At the PBEsol ΔSCF on r2SCAN+rVV10 geometries level, a Ta atom (in Cl3Ta; bonded to 3 Cl, and to 4 Ta of the surface) of reacted TaCl5 (split into Cl3Ta (on Ta) and 2 × Cl (on Ta)) on bare Ta(110) (coverage 0.81 per nm²) (remark: its lab check passed, but had no case like this; other products may be lower; less sure for a transition metal in a compound) shows an EB(Ta 4f7/2) (EF = 0, calibrated to one experimental line) of 22.82 eV and a XPS chemical shift of Ta 4f7/2 from the substrate component of 1.25 eV.